aqueous cleavage of the Si-O bond of Si(OH)2(O⁻)-OSiH3 (a cluster model of SiO2 in an alkali) by acid hydrolysis with H3O⁺, 3 additional explicit waters, etchant concentration 1 mol/L, associative mechanism, alternative to the lowest-energy path located; r2SCAN-D4/SMD//B3LYP-D4 (remark: this method missed its lab check); maximum Gibbs energy rise from the reactants or any minimum to a later transition state at 25 °C 66.6 kJ/mol
In–Sb bond cleavage in InCl2(H2O)-SbH2 (a cluster model of InSb) by HCl in aqueous solution, explicit solvation by 3 further H2O, 1 mol/L etchant with its constituents already together, a pathway other than the lowest identified, initiated by coordination of the new group to the metal; PBE0-D3(BJ)/SMD//B3LYP-D4 (remark: this method missed its lab check; the metal has fewer neighbors than in many solids, so may react far more easily than its film; the metal may hold too few waters; ωB97M-V's barriers on metals are below measured ones); maximum Gibbs energy rise from the reactants or any minimum to a later transition state at 25 °C 83.9 kJ/mol
HF2⁻ attack on a Ge(OH)3-OGeH3 cluster representing GeO2 with Ge–O bond rupture in aqueous medium, with 3 extra explicit water molecules and 1 M etchant, via an associative route; ωB97M-V/C-PCM//B3LYP-D4 (remark: this method missed its lab check); maximum Gibbs energy rise from the reactants or any minimum to a later transition state at 25 °C 34.6 kJ/mol; log10 of the pseudo-first-order Eyring rate constant per bond in s⁻¹ at 25 °C and 1 mol/L etchant 6.7
attack of HF2⁻ in water that breaks the Si-Si bond (SiH2-SiH2) of cyclic SiH2(SiH2)4 (an a-Si cluster model), 3 additional explicit waters, etchant concentration 1 mol/L, associative mechanism, alternative to the lowest-energy path located; r2SCAN-D4/SMD//B3LYP-D4 (remark: this method missed its lab check; rough, as a constrained structure stands in for a saddle); maximum Gibbs energy rise from the reactants or any minimum to a later transition state at 25 °C 82.9 kJ/mol
Ge–Si bond cleavage in Ge(SiH3)F2-SiH3 (a cluster model of SiGe) by HF in aqueous solution, with 3 extra water molecules treated explicitly, 1 mol L⁻¹ etchant, direct pathway involving no adduct; ωB97M-V/SMD//B3LYP-D4 (remark: this method missed its lab check; ωB97M-V's barriers for Ge and SiGe are far above those from measured etch rates); maximum Gibbs energy rise from the reactants or any minimum to a later transition state at 25 °C 161.0 kJ/mol; log10 of the pseudo-first-order Eyring rate constant per bond in s⁻¹ at 25 °C and 1 mol/L etchant -15.4; Eyring log(k_2/M⁻¹ s⁻¹) per bond at 25 °C and infinite dilution -15.4
the aqueous cleavage of the Ge-Si bond of GeH(GeH3)2-SiH3 (a cluster model of SiGe) by HF2⁻, 3 further explicit waters, etchant at 1 mol/L, an alternative to the lowest path found, direct path with no adduct; r2SCAN-D4/SMD//B3LYP-D4 (remark: this method missed its lab check; ωB97M-V's barriers for Ge and SiGe are far above those from measured etch rates); maximum Gibbs energy rise from the reactants or any minimum to a later transition state at 25 °C 175.4 kJ/mol
the aqueous oxidation of the In-As bond of InCl2(H2O)-AsH2 (a cluster model of InAs) by Br2, 3 further explicit waters, etchant at 1 mol/L, an alternative to the lowest path found, multistep oxidation; ωB97M-V/SMD//B3LYP-D4 (remark: this method missed its lab check; rough, as a constrained structure stands in for a saddle; the vibrations don't confirm a saddle; the metal has fewer neighbors than in many solids, so may react far more easily than its film; the metal may hold too few waters; ωB97M-V's barriers on metals are below measured ones); maximum Gibbs energy rise from the reactants or any minimum to a later transition state at 25 °C 23.4 kJ/mol
Ge wet-etch step modeled by Ge-Ge cleavage of the Ge(GeH3)(OH)2-GeH3 cluster with HCl in water, 3 extra explicit H2O, [preassociated etchant] = 1 M, direct route, no adduct; PBE0-D3(BJ)/SMD//B3LYP-D4 (remark: this method missed its lab check; ωB97M-V's barriers for Ge and SiGe are far above those from measured etch rates); ΔG‡(25 °C, largest rise from reactants or any earlier minimum, incl. off-path) 122.7 kJ/mol; base-10 logarithm of the per-bond Eyring rate in s⁻¹ at 25 °C and a pre-associated etchant concentration of 1 mol L⁻¹ -8.7
hydrolysis of the Si–O bond of Si(OH)3-OGe(OH)3 (a cluster model of SiGe oxide) in aqueous solution, extra explicit H2O: 3, medium: pure water, path: associative, not the lowest found; ωB97M-V/SMD//B3LYP-D4 (remark: this method missed its lab check); maximum Gibbs energy rise from the reactants or any minimum to a later transition state at 25 °C 81.3 kJ/mol
the aqueous cleavage of the In-O bond of In(OH)F(H2O)-OIn(OH)2(H2O) (a cluster model of In2O3) by HCl, 3 further explicit waters, etchant at 1 mol/L, its parts already together, a path on which the metal first binds the new group; LC-ωPBE-D3(BJ)/SMD//B3LYP-D4 (remark: this method missed its lab check; the metal has fewer neighbors than in many solids, so may react far more easily than its film; the metal may hold too few waters; ωB97M-V's barriers on metals are below measured ones; forms with a further bridge, which can be much lower, were left out); maximum Gibbs energy rise from the reactants or any minimum to a later transition state at 25 °C 43.2 kJ/mol; base-10 logarithm of the per-bond Eyring rate in s⁻¹ at 25 °C and a pre-associated etchant concentration of 1 mol L⁻¹ 5.2
aqueous cleavage of the Si-O bond of Si(OH)-O at a corner of the prism Si6O9, on the edge between its two triangles, whose other corners bear H (a cluster model of SiO2) by HF with H3O⁺, with 3 extra waters treated explicitly, 1 mol L⁻¹ preassembled etchant, via an associative path other than the lowest path identified; LC-ωPBE-D3(BJ)/SMD//B3LYP-D4 (remark: this method missed its lab check); maximum Gibbs energy rise from the reactants or any minimum to a later transition state at 25 °C 73.8 kJ/mol
the aqueous cleavage of the Si-N bond of Si(NH2)2(OH)-NHSiH3 (a cluster model of silicon nitride) by water (helped by H3PO4), 3 further explicit waters, etchant at 1 mol/L, associative path; LC-ωPBE-D3(BJ)/SMD//B3LYP-D4 (remark: this method missed its lab check; probably overstates the barrier, as another protonated group would leave first; ωB97M-V's Si-N barriers are far below those from measured etch rates); maximum Gibbs energy rise from the reactants or any minimum to a later transition state at 25 °C 48.0 kJ/mol; log10 of the pseudo-first-order Eyring rate constant per bond in s⁻¹ at 25 °C and 1 mol/L etchant 4.4
Si–Si bond rupture on H₂O attack in aqueous medium (silicon represented by the cluster Si(SiH3)F2–SiH3), extra explicit H2O: 3, medium: pure water, path: associative, not the lowest found; PBE0-D3(BJ)/SMD//B3LYP-D4 (remark: this method missed its lab check); maximum Gibbs energy rise from the reactants or any minimum to a later transition state at 25 °C 80.6 kJ/mol
the aqueous cleavage of the Si-Si bond of Si(SiH3)(OH)2-SiH3 (a cluster model of silicon) by water (helped by H3PO4), 3 further explicit waters, etchant at 1 mol/L, direct path with no adduct; ωB97M-V/C-PCM//B3LYP-D4 (remark: this method missed its lab check); maximum Gibbs energy rise from the reactants or any minimum to a later transition state at 25 °C 100.7 kJ/mol; log10 of the pseudo-first-order Eyring rate constant per bond in s⁻¹ at 25 °C and 1 mol/L etchant -4.9
the aqueous cleavage of the Mo-O bond of MoO2(OH)-OMoO2OH (a cluster model of MoO3) by HBr, 3 further explicit waters, etchant at 1 mol/L, its parts already together, a path on which the metal first binds the new group; r2SCAN-D4/SMD//B3LYP-D4 (remark: this method missed its lab check; the vibrations don't confirm a saddle; the metal has fewer neighbors than in many solids, so may react far more easily than its film; the metal may hold too few waters; ωB97M-V's barriers on metals are below measured ones; forms with a further bridge, which can be much lower, were left out); maximum Gibbs energy rise from the reactants or any minimum to a later transition state at 25 °C 37.7 kJ/mol; base-10 logarithm of the per-bond Eyring rate in s⁻¹ at 25 °C and a pre-associated etchant concentration of 1 mol L⁻¹ 6.2
reaction in which HOCl oxidizes the Si-Si bond of the silicon model cluster Si(OH)3-SiH3 in water, 3 extra explicit H2O, [etchant] = 1 M, multistep oxidation, not the lowest path found; DLPNO-CCSD(T)/CBS//B3LYP-D4 plus ωB97M-V/SMD solvation (remark: this method missed its lab check); maximum Gibbs energy rise from the reactants or any minimum to a later transition state at 25 °C 83.0 kJ/mol